Compound; Space group; Method; Remark; Result; measured
Br₅Fe₃O₂; Cmcm; r2SCAN+U+rVV10; -; calculated minimum direct band gap 1.99 eV; -
Ba₆Cr₅O₁₆Si; R3; HSE06; -; "calculated minimum direct band gap 2.92 eV; volumetric mass density 5.62 g/cm3"; -
CsNbF6; P63mc; GGA-PBE; -; calculated minimum direct band gap 5.64 eV; -
Na2ZnTe2; Ibam; GGA-PBE; -; calculated minimum direct band gap 1.85 eV; -
alpha-PbO2-type germania; -; HSE06; -; calculated minimum direct band gap 3.98 eV; GeO2 (rutile, P42/mnm): band gap = 4.68 eV
ClN₂S₃; P-1; HSE06; -; calculated minimum direct band gap 1.77 eV; -
MgMnTe₃V; P-6m2; r2SCAN+rVV10; -; calculated minimum direct band gap 1.25 eV; -
calcium borohydride; I-42d; HSE06; -; "calculated minimum direct band gap 7.63 eV; volumetric mass density 0.66 g/cm3; formation energy with respect to competing phases 20 meV atom⁻¹"; Ca(BH4)2 (phase not stated): density = 1.069 g/cm³
Cs₃SbSe₄; I-43m; r2SCAN+rVV10; -; calculated minimum direct band gap 2.07 eV; -
Br₂Cl₄CsTa; C2/c; r2SCAN+rVV10; -; calculated minimum direct band gap 2.74 eV; -
Ba₂O₆PaY; Fm-3m; HSE06; -; "calculated minimum direct band gap 5.60 eV; volumetric mass density 6.78 g/cm3"; -
BaO₅Y₂Zn; Pnma; HSE06; -; calculated minimum direct band gap 4.71 eV; -
Li2ZnGeO4; I-4; HSE06; -; "calculated minimum direct band gap 5.01 eV; volumetric mass density 4.13 g/cm3; formation energy with respect to competing phases 17 meV atom⁻¹"; -
LiO₂Tb; C2/m; HSE06; 4f levels left out; calculated minimum direct band gap 5.89 eV; -
NaCoAlF6; R3; r2SCAN+U; -; calculated minimum direct band gap 4.07 eV; -
ClCuI₂; Cm; HSE06; -; calculated minimum direct band gap 1.55 eV; -
BiLi₁₁O₈; P-1; HSE06; -; calculated minimum direct band gap 3.40 eV; -
Al₄BaS₇; Cmm2; r2SCANh; -; "calculated minimum direct band gap 3.63 eV; volumetric mass density 2.90 g/cm3"; -
CsF₅Mn₂; Pmmm; HSE06; -; calculated minimum direct band gap 5.00 eV; -
Ca₂FeO₄Pd; I4/mmm; r²SCAN; -; calculated minimum direct band gap 0.48 eV; -
TmAgTe2; P2/m; HSE06; 4f levels left out; calculated minimum direct band gap 1.71 eV; -
rocksalt potassium bromide; -; GGA-PBE; -; calculated minimum direct band gap 4.31 eV; band gap = 7.5 eV (rock-salt, approximate)
Ba4Ca5P6; P31m; HSE06; -; calculated minimum direct band gap 2.08 eV; -
CoFeNiO₄; Cm; r2SCAN+U; -; calculated minimum direct band gap 0.52 eV; -